Ga2SSeTe (space group Cc), As substituting for Se, 1 in 6 | WC (remark: doubtful: it includes the strain energy of another functional's geometry) | substitutional energy 1.54 eV
calcium titanate-type magnesium aluminium oxide, P at the O position (next to 2 Al and 2 Mg), 1 in every 40 substituted | HSE06 | substitutional energy 9.75 eV
orthorhombic aurous iodide (AuI) (space group Cmcm), S at the I position, 1 in every 16 substituted | PET-MAD-S 1.6+D3(BJ) (machine-learned potential) | substitutional energy 0.98 eV
trigonal ordered GaTe0.25S0.75 (space group P3m1), Bi at the Te position, 1 in every 4 substituted | r2SCAN+D4 (remark: doubtful) | substitutional energy 1.05 eV
Fe7InN2 (space group Fm-3m), Si substituting for In, 1 in 4 | PET-OMat-S (machine-learned potential) | substitutional energy -0.98 eV
Ni2SiO4 (space group Fd-3m), Ag substituting for Si, 1 in 4 | vdW-DF-cx (remark: doubtful: it includes the strain energy of another functional's geometry) | substitutional energy 6.79 eV
Sc2Ir (space group Fd-3m), W substituting for Sc (6-fold site), 1 in 16 | TPSS (remark: doubtful: it includes the strain energy of another functional's geometry) | substitutional energy 1.13 eV
tetragonal ZnBeSi2As4 (space group I-4), In at the Zn position, 1 in every 4 substituted | PET-MAD-S 1.6 (machine-learned potential) | substitutional energy 0.62 eV
orthorhombic Sc2LuLaO6 (space group Imm2), N at the O position (site 3 of 3), 1 in every 18 substituted | r2SCAN | substitutional energy 5.58 eV
tetragonal ordered Cd0.2Hg0.8Te (space group I-4), As at the Te position (next to 4 Hg), 1 in every 15 substituted | PBEsol | substitutional energy 0.91 eV
rhombohedral ordered Hf0.875Ti0.125C (space group R-3m), W at the Hf position (site 2 of 4), 1 in every 21 substituted | r2SCAN+SOC (remark: doubtful: it includes the strain energy of another functional's geometry) | substitutional energy 2.08 eV
monoclinic Al3Ga2P3Sb2 (space group Cm), Zn at the Ga position (site 1 of 2), 1 in every 6 substituted | LDA (remark: doubtful: it includes the strain energy of another functional's geometry) | substitutional energy 0.64 eV
tetragonal ZrYSb (space group I4/mmm), Bi at the Sb position, 1 in every 10 substituted | PBEsol | substitutional energy 0.73 eV
tetragonal Hf3Te2 (space group I4/mmm), Sn at the Hf position (10-fold site), 1 in every 15 substituted | r2SCAN (remark: doubtful: it includes the strain energy of another functional's geometry) | substitutional energy 1.22 eV
2H delafossite silver aluminium oxide, Fe at the Ag position, 1 in every 8 substituted | HSE06 (remark: doubtful: it includes the strain energy of another functional's geometry) | substitutional energy 0.03 eV
La8Ge5Bi (space group I-4), Sn substituting for Ge (site 1 of 2), 1 in 10 | LDA (remark: doubtful: it includes the strain energy of another functional's geometry) | substitutional energy 0.17 eV
monoclinic Bi2SrO4 (space group C2/m), P at the O position (site 2 of 4), 1 in every 16 substituted | PBEsol (remark: doubtful: it includes the strain energy of another functional's geometry) | substitutional energy 4.46 eV
thortveitite (scandium pyrosilicate) (space group C2/m), Nb at the Si position, 1 in every 8 substituted | r2SCAN+D3(BJ)-ATM | substitutional energy 2.74 eV
zinc-blende beryllium selenide, Au at the Be position, 1 in every 27 substituted | PET-OMat-S (machine-learned potential) | substitutional energy 2.58 eV
Cu2InAlS3Se (space group P1), Mn substituting for Cu (site 1 of 2), 1 in 8 | LDA (remark: doubtful: it includes the strain energy of another functional's geometry) | substitutional energy 1.15 eV
orthorhombic Zn2CaSb2 (space group Amm2), P at the Sb position (8-fold site), 1 in every 12 substituted | SevenNet-0 (machine-learned potential) | substitutional energy -0.32 eV
orthorhombic AlZr4N2 (space group Cmcm), O at the N position, 1 in every 8 substituted | PBEsol (remark: doubtful: it relaxed to a cell whose proportions differ from the given one's by over 8%) | substitutional energy -1.48 eV
orthorhombic Ge9Si5 (space group Imm2), P at the Ge position (site 1 of 9), 1 in every 18 substituted | PBEsol | substitutional energy 0.38 eV
monoclinic ordered GaTe0.5S0.5 (space group Cm), Zn at the Ga position (site 1 of 6), 1 in every 18 substituted | rVV10 | substitutional energy 0.42 eV